DFT results

FeNi$_{5}$ in Cmmm by r2SCAN meta-GGA → unscreened Drude plasma frequency ħω_p 6.56 eV, smallest principal value of unscreened ħω_p 6.39 eV, ħω of the lowest plasmon 11.57 eV, Q$_{LSP}$ (−ε′/ε″) at 633 nm 0.40, fraction of incident sunlight absorbed by an opaque specimen 30 %, T$_{vis}$ of a 10 nm film 16 %
MgPd$_{2}$Sn$_{2}$ in Pmmn by r2SCAN meta-GGA → unscreened Drude plasma frequency ħω_p 5.47 eV, smallest principal value of unscreened ħω_p 3.95 eV, ħω of the lowest plasmon 13.52 eV, Q$_{LSP}$ (−ε′/ε″) at 633 nm 0.46, fraction of incident sunlight absorbed by an opaque specimen 35 %, T$_{vis}$ of a 10 nm film 28 %
As$_{3}$La$_{2}$PdRh$_{4}$ in P$\bar{4}$m2 by r2SCAN meta-GGA → unscreened Drude plasma frequency ħω_p 2.85 eV, smallest principal value of unscreened ħω_p 2.19 eV, ħω of the lowest plasmon 14.00 eV, fraction of incident sunlight absorbed by an opaque specimen 47 %, T$_{vis}$ of a 10 nm film 28 %, hyperbolic window width 0.00 eV
HfSTi$_{2}$ in Cmcm by r2SCAN meta-GGA → unscreened Drude plasma frequency ħω_p 2.65 eV, smallest principal value of unscreened ħω_p 2.48 eV, ħω of the lowest plasmon 20.28 eV, fraction of incident sunlight absorbed by an opaque specimen 44 %, T$_{vis}$ of a 10 nm film 23 %, hyperbolic window width 0.00 eV
Cu$_{3}$Se$_{2}$Te$_{2}$Ti in Cmm2 by r2SCAN meta-GGA → unscreened Drude plasma frequency ħω_p 2.12 eV, smallest principal value of unscreened ħω_p 1.28 eV, ħω of the lowest plasmon 16.33 eV, fraction of incident sunlight absorbed by an opaque specimen 69 %, T$_{vis}$ of a 10 nm film 46 %, hyperbolic window width 0.47 eV
Si$_{2}$Sr$_{3}$Zn$_{3}$ in Cmcm by r2SCAN meta-GGA → unscreened Drude plasma frequency ħω_p 2.15 eV, smallest principal value of unscreened ħω_p 1.74 eV, ħω of the lowest plasmon 11.41 eV, fraction of incident sunlight absorbed by an opaque specimen 52 %, T$_{vis}$ of a 10 nm film 31 %, hyperbolic window width 0.00 eV
GaNiPdSr in R3m by r2SCAN meta-GGA → unscreened Drude plasma frequency ħω_p 5.32 eV, smallest principal value of unscreened ħω_p 2.26 eV, ħω of the lowest plasmon 10.85 eV, Q$_{LSP}$ (−ε′/ε″) at 633 nm 0.49, fraction of incident sunlight absorbed by an opaque specimen 38 %, T$_{vis}$ of a 10 nm film 39 %
MgNi$_{2}$Y in Amm2 by r2SCAN meta-GGA → unscreened Drude plasma frequency ħω_p 3.54 eV, smallest principal value of unscreened ħω_p 2.51 eV, ħω of the lowest plasmon 12.29 eV, Q$_{LSP}$ (−ε′/ε″) at 633 nm 0.25, fraction of incident sunlight absorbed by an opaque specimen 40 %, T$_{vis}$ of a 10 nm film 26 %
Au$_{2}$GaZn$_{3}$ in Pmc2$_{1}$ by r2SCAN meta-GGA → unscreened Drude plasma frequency ħω_p 5.89 eV, smallest principal value of unscreened ħω_p 5.18 eV, ħω of the lowest plasmon 12.50 eV, Q$_{LSP}$ (−ε′/ε″) at 633 nm 1.0, fraction of incident sunlight absorbed by an opaque specimen 21 %, T$_{vis}$ of a 10 nm film 18 %
Ir$_{6}$Ru$_{2}$V in C2/m by r2SCAN meta-GGA → unscreened Drude plasma frequency ħω_p 5.53 eV, smallest principal value of unscreened ħω_p 5.22 eV, Q$_{LSP}$ (−ε′/ε″) at 633 nm 0.44, fraction of incident sunlight absorbed by an opaque specimen 24 %, T$_{vis}$ of a 10 nm film 8 %, hyperbolic window width 0.00 eV
AlB2-type B$_{2}$Ta in P6/mmm by r2SCAN meta-GGA → unscreened Drude plasma frequency ħω_p 9.33 eV, smallest principal value of unscreened ħω_p 9.19 eV, Q$_{LSP}$ (−ε′/ε″) at 633 nm 0.86, fraction of incident sunlight absorbed by an opaque specimen 22 %, T$_{vis}$ of a 10 nm film 22 %, average imaginary part of the interband relative permittivity (800–2500 nm) 23
Rh$_{2}$YZn in Fm$\bar{3}$m by r2SCAN meta-GGA → unscreened Drude plasma frequency ħω_p 5.16 eV, ħω of the lowest plasmon 13.43 eV, fraction of incident sunlight absorbed by an opaque specimen 41 %, T$_{vis}$ of a 10 nm film 26 %, average imaginary part of the interband relative permittivity (800–2500 nm) 32
CoCr$_{2}$Ru in Pmmm by r2SCAN meta-GGA → unscreened Drude plasma frequency ħω_p 4.79 eV, smallest principal value of unscreened ħω_p 4.31 eV, ħω of the lowest plasmon 10.04 eV, fraction of incident sunlight absorbed by an opaque specimen 39 %, T$_{vis}$ of a 10 nm film 13 %, hyperbolic window width 0.00 eV
LaMgYZn in F$\bar{4}$3m by r2SCAN meta-GGA → unscreened Drude plasma frequency ħω_p 3.02 eV, ħω of the lowest plasmon 5.08 eV, Q$_{LSP}$ (−ε′/ε″) at 633 nm 0.12, fraction of incident sunlight absorbed by an opaque specimen 43 %, T$_{vis}$ of a 10 nm film 26 %, average imaginary part of the interband relative permittivity (800–2500 nm) 31
AlSi$_{3}$Zr$_{2}$ in Amm2 by r2SCAN meta-GGA → unscreened Drude plasma frequency ħω_p 3.52 eV, smallest principal value of unscreened ħω_p 2.63 eV, ħω of the lowest plasmon 17.79 eV, fraction of incident sunlight absorbed by an opaque specimen 47 %, T$_{vis}$ of a 10 nm film 21 %, hyperbolic window width 0.00 eV
2H-Te$_{2}$V in P6$_{3}$/mmc by r²SCAN+rVV10 → unscreened Drude plasma frequency ħω_p 1.66 eV, smallest principal value of unscreened ħω_p 1.50 eV, ħω of the lowest plasmon 18.55 eV, onset of interband transitions 0.53 eV, fraction of incident sunlight absorbed by an opaque specimen 56 %, T$_{vis}$ of a 10 nm film 33 %